{"compound": "amorphous 5:1:6 indium-gallium-zinc oxide", "system": "O atom (neighbours Zn at 2.12 Å (which has 4 O), In at 2.13 Å (5 O), In at 2.16 Å (5 O), Zn at 2.17 Å (5 O); 2.27 Å from the defect) at an O vacancy (charge +2; the missing O was bonded to 1 In and 3 Zn; nearest metals Zn at 2.0 Å, In at 2.3 Å, Zn at 2.4 Å, Zn at 2.5 Å and In at 3.6 Å), broadened by 1 eV, energy scale aligned to the experimental peak of ZnO", "method": "r²SCAN with a full core hole", "remark": "such values missed their lab check; a learned potential made the glass", "peak energy of the O K-edge absorption (5th of 5 peaks) [eV]": 546.7}
{"compound": "aqueous conversion of [TiO(C3H2O4)(OH)2]²⁻ (distorted square pyramidal, singlet, ligand bound by 2 carboxyl O) to [Ti(C3H2O4)(OH)4]²⁻ (trigonal bipyramidal, singlet, ligand bound by 1 carboxyl O)", "system": "balanced by liquid water; ligand, in any protonation state: malonate", "method": "LC-ωPBE-D3(BJ)/SMD//B3LYP-D4 with no outer waters", "remark": "not checked against measurements", "standard Gibbs energy change at 25 °C [kJ/mol]": 29.6}
{"compound": "an O vacancy near the interface of amorphous HfO2 on amorphous SiO2 (model 2)", "system": "1.2 Å into the amorphous SiO2 from interface 1, total charge 0, reaction: Si-Si + a free H atom → Si• + H-Si, or a bridge of H", "method": "r²SCAN + transition-state theory with a kT/h prefactor", "remark": "one path at one site in one model; not checked against measurements", "log10 of the zero-point-corrected reverse rate per second (at 125 °C)": 6.2, "log10 of the zero-point-corrected reverse rate per second (at 400 °C)": 9.2}
{"compound": "first intermediate in the aqueous cleavage of the Si-C bond of Si(CH2SiH3)2(OH)-CH2SiH3 (a cluster model of SiC or SiCO) by acid hydrolysis with H3O⁺", "system": "3 further explicit waters, etchant at 1 mol/L, dissociative path; at this point: with the bond whole", "method": "B3LYP-D4/C-PCM", "Si-C distance (bond to the leaving group) [Å]": 2.462}
{"compound": "interstitial H2O (molecular or as 2 OH) in a-In-Ga-Zn-O with In:Ga:Zn = 4:2:3", "system": "at a site beside a void where it rests at charge 0 as two hydroxyls, with O bonded to In at 2.21 Å, In at 2.24 Å, Zn at 2.44 Å, and O bonded to In at 2.17 Å, In at 2.21 Å, Fermi level at the conduction band minimum, against water vapour", "method": "HISS", "remark": "a learned potential made the glass; not checked against measurements, and a related check on crystals missed; without dispersion; one site in one model", "formation energy (charge 0) [eV]": -1.04}
{"compound": "bare m-ZrO2(-111) surface", "system": "surface O atom (bonded to 2 Zr, and to W of the adsorbate; 0.1 Å above the adsorbate-free surface's top heavy atom) beside reacted WF6 (split into F5W (on O and Zr) and F (on Zr)), surface coverage 0.75 nm⁻²", "method": "PBEsol ΔSCF on r²SCAN+rVV10 geometries", "remark": "its lab check passed, but had no case like this; other products may be lower", "core-level O 1s binding energy (from the vacuum level of the adsorbate-free surface, calibrated to one measured line) [eV]": 535.72, "core-level O 1s binding-energy shift (relative to the substrate's own line) [eV]": 0.38}
{"compound": "(-111) surface of hydroxylated monoclinic HfO2, 2.3 bridging and 2.3 terminal OH/nm²", "system": "etch step *Hf + *OH + HCl(g) → *Hf-Cl + H2O(g) (HCl turning OH into H2O), cell area 1.31 nm²", "method": "RPBE//r²SCAN+rVV10", "remark": "not checked against measurements", "adsorption energy before reaction (negative if bound) [eV]": 0.01, "reaction energy (from the separated reactants to the separated products, at the best site found) [eV]": -0.40}
{"compound": "unimolecular gas-phase decomposition of TeCl(SH) to TeCl + SH", "method": "B2GP-PLYP-D3(BJ)//ωB97X-D3(BJ)", "remark": "not checked against measurements", "bond dissociation energy at 0 K [eV]": 2.18}
{"compound": "gas-phase dissociation RuCp(allyl)(CO) → RuCp(CO) + allyl", "method": "PBE0-D3(BJ)//ωB97X-D3(BJ)", "remark": "not checked against measurements", "bond dissociation energy at 0 K [eV]": 3.53}
{"compound": "magnesium- and tantalum-codoped wurtzite GaN, with 8.33% and 4.17% of cation sites occupied, respectively", "system": "zero pressure, one Ga42Mg4Ta2N48 SQS, single-domain state", "method": "r²SCAN+rVV10", "remark": "this method missed its lab check", "piezoelectric constant d33 [pm/V]": 3.6, "piezoelectric constant d31 [pm/V]": -1.7, "piezoelectric constant d15 [pm/V]": -3.3, "piezoelectric constant d33,f of a clamped film (along c) [pm/V]": 2.63}
{"compound": "the reactant complex of the gas-phase oxidative addition Ru(PhEt) + H2O → RuH(PhEt)(OH)", "system": "triplet; PhEt: ethylbenzene", "method": "ωB97M-V//ωB97X-D3(BJ) (ωB97X-V for some structures)", "remark": "not checked against measurements", "enthalpy at 298 K relative to the separated reactants [kJ/mol]": -47.7}
{"compound": "B-Ta2O5", "system": "O-site Si, Wyckoff 4e, CN = 2 (Ta), ⟨d⟩ = 1.91 Å, μ = μ(pure element) for each species", "method": "DFT-HSE06", "remark": "a lower state may be missing; not checked against measurements", "formation energy with Fermi level at valence band top (charge +2) [eV]": -0.85}
{"compound": "CoSi2", "space_group": "#225", "system": "vacancy-mediated migration of Au, substituting for Si, as a complex with a vacant Si site", "method": "DFT-r2SCAN", "remark": "not checked against measurements; activation energies built on it missed their lab check", "migration barrier (in all three dimensions) [eV]": 1.54, "top of the highest hop in which the guest moves (above the lowest guest-vacancy pair) [eV]": 1.54}
{"compound": "gas-phase ion-pair formation e⁻ + CH2Ph → Ph⁺ + CH2⁻ + e⁻", "system": "parent molecule: benzyl radical", "method": "CCSD(T)//ωB97X-D3(BJ)", "remark": "not checked against measurements", "thermochemical threshold energy at 0 K [eV]": 12.83}
{"compound": "amorphous In-Ga-Zn oxide (In:Ga:Zn = 2:1:2)", "system": "O atom (bonded to 1 In, 1 Ga and 1 Zn; 3.86 Å from the defect) at interstitial H (charge -1; as a hydroxyl; nearest metals Zn at 2.5 Å, In at 2.6 Å, Ga at 2.6 Å, Zn at 2.6 Å and Zn at 2.7 Å)", "method": "LAK on r²SCAN geometries", "remark": "such values missed their lab check; a learned potential made the glass; it may ionize in a larger cell; metals trap two of the electrons, and in HSE06 such forms are almost never as stable as charge +1", "quadrupole coupling C_Q of ¹⁷O [MHz]": 2.82}
{"compound": "single Ni adatom on a free-standing pristine GaSe monolayer", "method": "r²SCAN+rVV10", "remark": "not checked against measurements", "barrier to pass through the sheet from its deepest site [eV]": 1.51}
{"compound": "the gas-phase reaction MoCl4(thf)2 + SiH4 → MoHCl3(thf)2 + SiH3Cl", "system": "thf: tetrahydrofuran", "method": "PBE0-D3(BJ)", "magnitude of the transition state's imaginary frequency [cm-1]": 134, "Si-H distance in the transition state (breaking bond) [Å]": 1.748, "Mo-Cl distance in the transition state (breaking bond) [Å]": 2.560, "Mo-H distance in the transition state (forming bond) [Å]": 1.737, "Cl-Si distance in the transition state (forming bond) [Å]": 2.256}
{"compound": "bare TiN(100)", "system": "N atom (bonded to 2 C and Si, and to Ti of the surface; one of 2 alike) of intact adsorbed SiMe2(NMe2)2, coverage 0.86 per nm²", "method": "PBEsol ΔSCF on r²SCAN+rVV10 geometries", "remark": "its lab check passed, but had no case like this; the hole is probably overscreened in this small cell", "core-level N 1s binding energy (from the Fermi level, calibrated to one measured line) [eV]": 400.78, "core-level N 1s binding-energy shift (relative to the substrate's own line) [eV]": 3.35}
{"compound": "isolated system of one neutral calcium atom and one neutral lutetium atom", "system": "zero of energy at infinitely separated atoms, lowest electronic state obtained", "method": "scalar-relativistic CCSD(T)", "remark": "not checked against measurements", "interaction energy (1 Å apart) [eV]": 140.5, "interaction energy (1.1 Å apart) [eV]": 92.43, "interaction energy (1.2 Å apart) [eV]": 62.64, "interaction energy (1.3 Å apart) [eV]": 43.46, "interaction energy (1.4 Å apart) [eV]": 30.35, "interaction energy (1.5 Å apart) [eV]": 21.43}
{"compound": "amorphous In-Ga-Zn oxide (In:Ga:Zn = 2:1:1)", "system": "Zn atom (bonded to 4 O at 1.89 to 2.13 Å), defect-free, quenched sample 5", "method": "DFT-r2SCAN", "remark": "such values missed their lab check; a learned potential made the glass", "quadrupole coupling C_Q of ⁶⁷Zn [MHz]": -25.6, "field-gradient asymmetry η": 0.88}
{"compound": "clean (111) surface of rhodium", "system": "surface Rh atom (bonded to 9 Rh, and to Cl of the adsorbate; level with the adsorbate-free surface's top heavy atom; one of 3 alike) beside reacted SiMe3Cl (split into C2H6Si (on Rh), CH3 (on Rh) and Cl (on Rh)), surface coverage 1.01 nm⁻²", "method": "PBEsol ΔSCF on r²SCAN+rVV10 geometries", "remark": "its lab check passed, but had no case like this; other products may be lower", "core-level Rh 3d5/2 binding energy (from the Fermi level, calibrated to one measured line) [eV]": 306.86, "core-level Rh 3d5/2 binding-energy shift (relative to the substrate's own line) [eV]": -0.36}
{"compound": "180° domain wall of (100) orientation in Hf0.5Zr0.5O2 in its polar orthorhombic Pca2_1 structure", "system": "with the tetragonal pattern reversed and the polar layers in register, cations ordered in planes that alternate along b", "method": "DFT-r2SCAN", "remark": "not checked against measurements", "wall energy [mJ/m²]": 258.2, "barrier for the whole wall to move one step (with oxygen crossing the cation plane) [mJ/m²]": 54.5, "change in polarization across the wall (with oxygen crossing the cation plane) [μC/cm²]": 136.9}
{"compound": "isolated system of one neutral silicon atom and one neutral osmium atom", "system": "lowest-lying state found, taken as positive with the positive pole at Os", "method": "scalar-relativistic r²SCAN", "dipole moment (2 Å apart) [D]": 0.84}
{"compound": "freestanding (011)-oriented monoclinic Hf0.5Zr0.5O2 (P21/c) thin film with a thickness of 8 cation layers", "system": "alternating Hf/Zr planes, under -1.5% in-plane biaxial strain, no adsorbates", "method": "r²SCAN+rVV10", "remark": "the same calculation in HSE06 missed its lab check; the k-mesh can miss a band edge", "ionisation energy (from the bulk band edge, face with the higher vacuum level) [eV]": 7.35, "ionisation energy (from the bulk band edge, face with the lower vacuum level) [eV]": 7.22}
{"compound": "methyl-terminated OSG (SiCOH) with Me/Si ≈ 0.33 (Si30C10O55H30 cell)", "system": "one Cl2 molecule, bottleneck of one cell, d(center–nearest atom) = 1.67 Å in the unperturbed host, guest–host d_min = 2.56 Å for Cl···H", "method": "r²SCAN+rVV10", "remark": "the glass is a bond-switching model; the top is approximate, as no saddle converged", "length of the hop over the barrier [Å]": 2.9, "largest net move of an atom of the glass in the hop over the barrier [Å]": 1.8, "barrier of that single hop from its shallower side (at coarser settings) [eV]": 0.10, "barrier of that single hop from its deeper side (at coarser settings) [eV]": 0.20}
{"compound": "amorphous In-Ga-Zn oxide (In:Ga:Zn = 2:3:1)", "system": "In atom (neighbours O at 2.08, 2.09, 2.12, 2.14 and 2.24 Å; nearest metal Zn at 3.12 Å; 4.13 Å from the defect) at an O vacancy (charge +1; the missing O was bonded to 1 In and 2 Ga; nearest metals Ga at 1.8 Å, In at 1.9 Å, Ga at 2.8 Å, Ga at 3.2 Å and Ga at 3.6 Å)", "method": "HSE06 on r²SCAN geometries", "remark": "not checked against measurements; a learned potential made the glass; this method's Ga and In couplings were 30 to 70% too small in two measured radicals; the isotropic part lacks core polarization; this form is never the stable one in HSE06", "isotropic ¹¹⁵In hyperfine coupling [MHz]": -26.6, "principal ¹¹⁵In hyperfine value (smallest in size) [MHz]": -26.1, "principal ¹¹⁵In hyperfine value (middle in size) [MHz]": -26.7, "principal ¹¹⁵In hyperfine value (largest in size) [MHz]": -27.1}
{"compound": "hexagonal La2O3", "system": "La-site Pd", "method": "r²SCAN with HSE06 band edges", "remark": "a further charge may be stable", "highest stable charge [e]": 3, "lowest stable charge [e]": -3}
{"compound": "SiH2F2* dissociation to SiH2F* and F* on C54-phase TiSi2(131) with mixed Si/Ti termination (indexed with a < b < c)", "method": "r²SCAN+rVV10//rev-vdW-DF2", "remark": "not checked against measurements", "reaction energy (each species adsorbed separately) [eV]": -0.98}
{"compound": "gas-phase reaction TeH(SH)⁻ → Te(SH) + H⁻", "method": "ωB97M-V//ωB97X-D3(BJ)", "remark": "not checked against measurements", "dissociation energy at 0 K [eV]": 2.84}
{"compound": "polar orthorhombic (Pca21) Hf0.5Zr0.5O2 with Ca on 6.25% of the cation sites and compensating vacancies on 3.12% of the O sites", "system": "zero stress, single Hf15Zr15Ca2O62 SQS, lowest-energy unconstrained switching path found, 32 f.u. reversed", "method": "DFT-r2SCAN", "remark": "not checked against measurements", "switching barrier [meV per formula unit]": 31.9}
{"compound": "gaseous OsO2F", "system": "name: fluorodioxoosmium", "method": "ωB97X-D3(BJ)", "Os-O distance (center to ligand) [Å]": 1.668, "Os-F distance [Å]": 1.853, "F-Os-O angle [degrees]": 119, "O-Os-O angle [degrees]": 123}
{"compound": "AlN(10-10), with one NH2 on each top Al and one H on each top N, after adsorbing 6.5 HCl per nm²", "system": "removal of one surface atom as AlCl3(g), cell area 0.93 nm²", "method": "RPBE//r²SCAN+rVV10", "remark": "not checked against measurements; an upper bound", "removal energy (at the easiest site found, with any ligands taken from the surface) [eV]": 4.48}